Computed values

crystal	space group	case	expt.	method	remark	result
orthorhombic WTa2Dy2EuN6	Cmcm, no. 63	-	-	r²SCAN	-	density 12.70 g/cm^3; decomposition energy ΔEd (compound minus competing phases) 103 meV/atom; density of states at the Fermi level 0.07 per eV per atom
tetragonal RbTe2	I4/mmm, no. 139	-	-	r²SCAN+rVV10	-	average volume per atom 39.8 A^3/atom
tetragonal HgSiO3	I-4, no. 82	-	-	r²SCAN0	without LO-TO splitting	highest-frequency Γ mode without LO–TO splitting 1096 cm⁻¹
Li8Al16Nb5V3N32	P1	(10-2) surface	-	r²SCAN	may be polar	surface energy per unit area 1.87 J/m^2
SiTeSe	P21/c	-	-	HSE06 with spin-orbit coupling	-	minimum direct gap minus fundamental gap from HSE06 with spin-orbit coupling 0.16 eV; HSE06 band gap reduction due to spin-orbit coupling 0.11 eV
trigonal Ir3Mg2Sb(10-10)	P-3m1, no. 164	-	-	r²SCAN	-	surface energy per unit area 1.56 J/m^2
trigonal Ti3NiZn2O9	P-3, no. 147	-	-	harmonic phonons (r²SCAN, with PBEsol+U's Born charges)	-	min ω_opt(Γ) (r2SCAN, < 0 if imaginary) 70 cm⁻¹; maximum Γ-point phonon frequency ω_max (r²SCAN, no non-analytic term correction) 761 cm⁻¹; lowest cell-doubling phonon frequency (r2SCAN, negative if imaginary) 35 cm⁻¹; frequency of the most unstable phonon mode from r2SCAN (negative, or 0 if all modes are stable) 0 cm⁻¹; maximum phonon wavenumber at the r2SCAN level 762 cm⁻¹; ⟨ωph⟩ (r2SCAN) 366 cm⁻¹
wurtzite MgSe	P63mc	-	MgSe (zinc blende, F-43m): band gap 4.05 eV (300 K)	r²SCAN+rVV10	-	calculated energy band gap 3.32 eV
Ba3Cu2O6	Cmmm	-	-	r²SCAN with independent particles and HSE06's gap, where absorption reaches 1 per μm	by direct transitions alone, 0.13 eV above the indirect gap	photon energy at α = 1 × 10⁴ cm⁻¹ 2.02 eV
cubic GaHfRu2	Fm-3m, no. 225	-	-	r²SCAN	-	density 12.34 g/cm^3; decomposition energy ΔEd (compound minus competing phases) 17 meV/atom; atomization energy per atom 6.09 eV atom⁻¹; density of states at the Fermi level 0.88 per eV per atom
cubic Ta6Ca4O19	I23, no. 197	-	-	HSE	-	calculated min. direct gap 4.35 eV; calculated band gap including spin-orbit coupling 4.36 eV; density 6.46 g/cm^3; decomposition energy ΔEd (compound minus competing phases) 103 meV/atom
orthorhombic Ta3Ge	Pnma, no. 62	-	-	Meep, on r²SCAN	-	dense-line contrast of the mask 94.5 %; reticle-induced offset in best focus between two pitches 6.4 nm
orthorhombic ordered ScTa0.25Nb0.75O4	Pmm2, no. 25	-	-	GGA-PBEsol	-	rigidity modulus 90 GPa; elastic modulus 235 GPa
orthorhombic PtSbAs(010)	Pca21, no. 29	-	-	r²SCAN	-	ionization energy 5.12 eV
triclinic CsI2Cl5	P-1, no. 2	-	-	r²SCAN+rVV10	-	ΔEf -0.86 eV atom⁻¹
monoclinic UInBa2S6	P21/c, no. 14	-	-	r²SCAN	-	rigidity modulus 25 GPa; elastic modulus 67 GPa